DFT results

formula	symmetry	system	method	remark	result
monoclinic Ba₂SrTi₃O₉	Pm	under biaxial strain of -0.8% in the (001) plane	rigid-ion Morse (force field)	doubtful	energy relative to the unstrained cell 1.139 meV/atom; mean in-plane stress, positive in tension -1.847 GPa
rhombohedral Co₄GeSi₃	R3	under uniaxial strain of +0.5% in the [0001] direction	LDA	-	energy relative to the unstrained cell 0.251 meV/atom; uniaxial stress, positive in tension 1.533 GPa
rhombohedral Li₈WO₆	R-3	under biaxial strain of -1.5% in the (0001) plane	MACE-MPA-0 (machine-learned potential)	-	energy relative to the unstrained cell 2.712 meV/atom; mean in-plane stress, positive in tension -3.232 GPa
tetragonal TlAlH₄	I4/mcm	under biaxial strain of +1.5% in the (001) plane	PW91	-	energy relative to the unstrained cell 0.694 meV/atom; mean in-plane stress, positive in tension 0.863 GPa
orthorhombic W₂MoO₉	Cmmm	under biaxial strain of +1.6% in the (001) plane	PW91	-	energy relative to the unstrained cell 10.38 meV/atom; mean in-plane stress, positive in tension 6.590 GPa
4H-Ge	-	under biaxial strain of +2% in the (0001) plane	BLYP	-	energy relative to the unstrained cell 7.365 meV/atom; mean in-plane stress, positive in tension 2.240 GPa
cubic BiTe	Fm-3m	under biaxial strain of +1.5% in the (110) plane	PET-OMAD-S (machine-learned potential)	-	energy relative to the unstrained cell 1.198 meV/atom; mean in-plane stress, positive in tension 0.379 GPa
orthorhombic TiWSi₄	F222	under biaxial strain of +0.8% in the (001) plane	PET-OMAD-S (machine-learned potential)	-	energy relative to the unstrained cell 1.884 meV/atom; mean in-plane stress, positive in tension 2.647 GPa
orthorhombic Mg₃ZnO₄	Cmmm	under biaxial strain of +2.4% in the (001) plane, other dimensions fixed	MACE-MPA-0 (machine-learned potential)	-	energy relative to the unstrained cell 12.66 meV/atom; mean in-plane stress, positive in tension 8.214 GPa
rhombohedral K₄CdP₂	R-3m	under uniaxial strain of +2% in the [0001] direction	revPBE+D3(BJ)	-	energy relative to the unstrained cell 1.544 meV/atom; uniaxial stress, positive in tension 0.760 GPa
TiN	-	under +3.6% shear between [110] and [001]	PET-OMAD-S (machine-learned potential)	-	energy relative to the unstrained cell 4.883 meV/atom; shear stress 4.607 GPa
Sn2GeSe3	P-3m1	-2.25% biaxial strain in the (0001) plane	MACE-MPA-0 (machine-learned potential)	-	energy relative to the unstrained cell 4.540 meV/atom; mean in-plane stress, positive in tension -1.262 GPa